{"compound": "zincblende BN", "system": "defect pair of a Be substitutional on B and a C substitutional on N", "method": "HSE06 hybrid DFT", "binding energy (positive if they attract) (Fermi level at the valence band's top) [eV]": 1.54, "binding energy (positive if they attract) (Fermi level at mid-gap) [eV]": -1.49, "binding energy (positive if they attract) (Fermi level at the conduction band's bottom) [eV]": -1.86, "binding energy (positive if they attract) (between neutral defects) [eV]": 1.85}
{"compound": "zincite (ZnO)", "system": "defect pair of a F substitutional on O and a N substitutional on O", "method": "HSE06 hybrid DFT", "binding energy (positive if they attract) (Fermi level at mid-gap) [eV]": 0.43, "binding energy (positive if they attract) (Fermi level at the conduction band's bottom) [eV]": 0.55, "binding energy (positive if they attract) (between neutral defects) [eV]": 1.69}
{"compound": "B1 MgO", "system": "defect pair of a Ga substitutional on Mg and H in an interstitial position", "method": "HSE06 hybrid DFT", "binding energy (positive if they attract) (Fermi level at the valence band's top) [eV]": -0.34, "binding energy (positive if they attract) (Fermi level at mid-gap) [eV]": -0.34, "binding energy (positive if they attract) (Fermi level at the conduction band's bottom) [eV]": 0.03, "binding energy (positive if they attract) (between neutral defects) [eV]": 2.87}
{"compound": "o-HfO2", "space_group": "Pca21, No. 29", "system": "defect pair of an Al substitutional on Hf and a Sc substitutional on Hf", "method": "HSE06 hybrid DFT", "remark": "the host may rearrange around Al_Hf–Sc_Hf(0)", "binding energy (positive if they attract) (between neutral defects) [eV]": 1.30}
{"compound": "4H-SiC", "system": "defect pair of a Mg substitutional on Si and the C vacancy", "method": "HSE06 hybrid DFT", "binding energy (positive if they attract) (Fermi level at the valence band's top) [eV]": 1.53, "binding energy (positive if they attract) (Fermi level at mid-gap) [eV]": 3.36, "binding energy (positive if they attract) (Fermi level at the conduction band's bottom) [eV]": 0.84, "binding energy (positive if they attract) (between neutral defects) [eV]": 4.93}
{"compound": "alpha-Al2O3", "system": "defect pair of a Cl substitutional on O and the Al vacancy", "method": "HSE06 hybrid DFT", "remark": "Cl_O–v_Al can rearrange into a lower defect; the host may rearrange around Cl_O(-1); v_Al can rearrange into a lower defect", "binding energy (positive if they attract) (Fermi level at the conduction band's bottom) [eV]": 2.29}
{"compound": "β-Ga2O3", "space_group": "C2/m", "system": "Ca on Ga's site next to a vacancy of Ga", "method": "PBE0", "remark": "Ca_Ga–v_Ga(-3) may not be converged; Ca_Ga–v_Ga can rearrange into a lower defect; the host may rearrange around v_Ga(-2); v_Ga can rearrange into a lower defect", "binding energy (positive if they attract) (Ca_Ga(-1) + v_Ga(-2) → Ca_Ga–v_Ga(-3)) [eV]": -0.18}
{"compound": "monoclinic ZrO2", "space_group": "P21/c, No. 14", "system": "defect pair of a Mg substitutional on Zr and F in an interstitial position", "method": "HSE06 hybrid DFT", "remark": "Mg_Zr–F_i can rearrange into a lower defect; F_i can rearrange into a lower defect", "binding energy (positive if they attract) (Mg_Zr(-2) + F_i(-1) → Mg_Zr–F_i(-3)) [eV]": -0.05}
{"compound": "HfZrO4", "space_group": "Pc", "system": "Sr on Hf's site next to Ta on Hf's site, an ordered alloy", "method": "PBE0", "remark": "some electrons of Sr_Hf–Ta_Hf(-5) may be the host's own; Sr_Hf–Ta_Hf(-5) may not be converged; some electrons of Ta_Hf(-3) may be the host's own", "binding energy (positive if they attract) (Sr_Hf(-2) + Ta_Hf(-3) → Sr_Hf–Ta_Hf(-5)) [eV]": -0.61}
{"compound": "hexagonal GaN", "system": "defect pair of a Cd substitutional on Ga and a Cd substitutional on Ga", "method": "HSE06 hybrid DFT", "binding energy (positive if they attract) (Fermi level at the valence band's top) [eV]": 0.26, "binding energy (positive if they attract) (Fermi level at mid-gap) [eV]": -0.56, "binding energy (positive if they attract) (Fermi level at the conduction band's bottom) [eV]": -0.56, "binding energy (positive if they attract) (between neutral defects) [eV]": 0.21}
{"compound": "zincblende GaP", "system": "defect pair of an O substitutional on P and the P vacancy", "method": "HSE06 hybrid DFT", "remark": "the host may rearrange around O_P–v_P(+2); O_P–v_P can rearrange into a lower defect; v_P can rearrange into a lower defect", "binding energy (positive if they attract) (O_P(+1) + v_P(+1) → O_P–v_P(+2)) [eV]": 0.25}
{"compound": "C", "space_group": "Fd-3m, No. 227", "system": "defect pair of substitutional B and substitutional N", "method": "r2SCAN meta-GGA", "binding energy (positive if they attract) (B_C(-1) + N_C(+1) → B_C–N_C(0)) [eV]": 2.20, "binding energy (positive if they attract) (B_C(-1) + N_C(0) → B_C–N_C(-1)) [eV]": 0.92}
{"compound": "molybdenite (MoS2)", "space_group": "P63/mmc, No. 194", "system": "defect pair of a F substitutional on S and a P substitutional on S", "method": "r2SCAN meta-GGA", "binding energy (positive if they attract) (F_S(+1) + P_S(-1) → F_S–P_S(0)) [eV]": 0.46, "binding energy (positive if they attract) (F_S(0) + P_S(-1) → F_S–P_S(-1)) [eV]": 0.04}
{"compound": "beta-Si3N4", "system": "defect pair of a C substitutional on Si and a C substitutional on Si", "method": "HSE06 hybrid DFT", "binding energy (positive if they attract) (C_Si(0) + C_Si(+1) → C_Si–C_Si(+1)) [eV]": 0.76, "binding energy (positive if they attract) (C_Si(0) + C_Si(0) → C_Si–C_Si(0)) [eV]": -0.11, "binding energy (positive if they attract) (C_Si(-2) + C_Si(0) → C_Si–C_Si(-2)) [eV]": 2.01}
{"compound": "zircon-type HfSiO4", "system": "defect pair of a Ti substitutional on Hf and the Hf vacancy", "method": "PBE0", "remark": "Ti_Hf–v_Hf(-5) may not be converged; v_Hf(-4) may not be converged", "binding energy (positive if they attract) (Ti_Hf(-1) + v_Hf(-4) → Ti_Hf–v_Hf(-5)) [eV]": -1.20}
{"compound": "α-quartz GeO2", "space_group": "P3121", "system": "N on O's site next to a vacancy of O", "method": "HSE06 hybrid DFT", "remark": "N_O–v_O(0) has rearranged away from the named sites", "binding energy (positive if they attract) (N_O(0) + v_O(0) → N_O–v_O(0)) [eV]": 1.26}
{"compound": "zincblende GaAs", "space_group": "F-43m, No. 216", "system": "defect pair of a N substitutional on As and a S substitutional on As", "method": "HSE06 hybrid DFT", "remark": "the host may rearrange around N_As–S_As(-1)", "binding energy (positive if they attract) (N_As(0) + S_As(+1) + 2 e⁻ → N_As–S_As(-1)) [eV]": 0.10}
{"compound": "rhombohedral LaAlO3", "space_group": "R-3c, No. 167", "system": "defect pair of a Si substitutional on Al and a Sr substitutional on La", "method": "HSE06 hybrid DFT", "binding energy (positive if they attract) (Si_Al(+1) + Sr_La(0) → Si_Al–Sr_La(+1)) [eV]": 0.04, "binding energy (positive if they attract) (Si_Al(+1) + Sr_La(-1) → Si_Al–Sr_La(0)) [eV]": 0.13}
{"compound": "alpha-SnO", "space_group": "P4/nmm, No. 129", "system": "defect pair of a N substitutional on O and a N substitutional on O", "method": "HSE06 hybrid DFT", "binding energy (positive if they attract) (N_O(-1) + N_O(-1) → N_O–N_O(-2)) [eV]": -0.30}
{"compound": "InGaZnO4", "space_group": "P2/m, No. 10", "system": "defect pair of an Al substitutional on Zn and a Ga antisite on the Zn site, ordered alloy", "method": "r2SCAN meta-GGA", "binding energy (positive if they attract) (Al_Zn(+1) + Ga_Zn(+1) → Al_Zn–Ga_Zn(+2)) [eV]": -0.42}
{"compound": "tetragonal rutile SnO2", "system": "defect pair of the Sn vacancy and H in an interstitial position", "method": "HSE06 hybrid DFT", "remark": "v_Sn–H_i can rearrange into a lower defect; v_Sn(-4) may not be converged; v_Sn can rearrange into a lower defect", "binding energy (positive if they attract) (Fermi level at the conduction band's bottom) [eV]": 3.37}
{"compound": "wurtzite AlN", "space_group": "P63mc", "system": "Ca on Al's site next to Mg on Al's site", "method": "PBE0", "binding energy (positive if they attract) (Ca_Al(+1) + Mg_Al(0) → Ca_Al–Mg_Al(+1)) [eV]": 0.44, "binding energy (positive if they attract) (Ca_Al(0) + Mg_Al(0) → Ca_Al–Mg_Al(0)) [eV]": 0.54, "binding energy (positive if they attract) (Ca_Al(0) + Mg_Al(-1) → Ca_Al–Mg_Al(-1)) [eV]": 0.30, "binding energy (positive if they attract) (Ca_Al(-1) + Mg_Al(-1) → Ca_Al–Mg_Al(-2)) [eV]": -0.60}
{"compound": "Ge-I", "system": "defect pair of substitutional N and F in an interstitial position", "method": "r2SCAN meta-GGA", "binding energy (positive if they attract) (N_Ge(+1) + F_i(-1) → N_Ge–F_i(0)) [eV]": 1.25}
{"compound": "cubic In2O3", "system": "defect pair of a Ge substitutional on In and a Ti substitutional on In", "method": "HSE06 hybrid DFT", "binding energy (positive if they attract) (Fermi level at the host's own trapped hole's level) [eV]": -0.33, "binding energy (positive if they attract) (Fermi level at mid-gap) [eV]": -0.33, "binding energy (positive if they attract) (Fermi level at the conduction band's bottom) [eV]": -0.33, "binding energy (positive if they attract) (between neutral defects) [eV]": -0.33}
{"compound": "hexagonal La2O3", "space_group": "P-3m1, No. 164", "system": "defect pair of a Ge substitutional on La and the La vacancy", "method": "r2SCAN meta-GGA", "remark": "the host may rearrange around Ge_La–v_La(0); Ge_La–v_La can rearrange into a lower defect; the host may rearrange around v_La(-1)", "binding energy (positive if they attract) (Ge_La(+1) + v_La(-1) → Ge_La–v_La(0)) [eV]": 0.58}
{"compound": "diamond cubic Si", "space_group": "Fd-3m", "system": "Au on Si's site next to P on Si's site", "method": "HSE06 hybrid DFT", "binding energy (positive if they attract) (Au_Si(0) + P_Si(+1) → Au_Si–P_Si(+1)) [eV]": 0.54, "binding energy (positive if they attract) (Au_Si(-1) + P_Si(+1) → Au_Si–P_Si(0)) [eV]": 0.94, "binding energy (positive if they attract) (Au_Si(-1) + P_Si(+1) + e⁻ → Au_Si–P_Si(-1)) [eV]": 1.27}
{"compound": "zincblende Si0.5Ge0.5", "space_group": "F-43m, No. 216", "system": "defect pair of a Sb substitutional on Si and the Si vacancy, ordered alloy", "method": "HSE06 hybrid DFT", "remark": "Sb_Si–v_Si(-2) can rearrange into a lower defect; Sb_Si–v_Si can rearrange into a lower defect", "binding energy (positive if they attract) (Sb_Si(+1) + v_Si(-3) → Sb_Si–v_Si(-2)) [eV]": 1.10}
{"compound": "quartz (SiO2)", "space_group": "P3221, No. 154", "system": "defect pair of an As substitutional on Si and a Mg substitutional on Si", "method": "HSE06 hybrid DFT", "binding energy (positive if they attract) (As_Si(+1) + Mg_Si(-1) → As_Si–Mg_Si(0)) [eV]": 1.76, "binding energy (positive if they attract) (As_Si(+1) + Mg_Si(-2) → As_Si–Mg_Si(-1)) [eV]": 2.66}
{"compound": "zinc-blende CdTe", "space_group": "F-43m", "system": "P on Te's site next to a vacancy of Te", "method": "HSE06 hybrid DFT", "binding energy (positive if they attract) (P_Te(-1) + v_Te(+2) → P_Te–v_Te(+1)) [eV]": 0.63}
{"compound": "zircon (ZrSiO4)", "system": "oxygen–silicon divacancy", "method": "HSE06 hybrid DFT", "remark": "v_O–v_Si(+2) can rearrange into a lower defect; the host may rearrange around v_O–v_Si(+2); v_O–v_Si can rearrange into a lower defect; v_Si(0) can rearrange into a lower defect; the host may rearrange around v_Si(0); v_Si can rearrange into a lower defect", "binding energy (positive if they attract) (Fermi level at the valence band's top) [eV]": 3.14}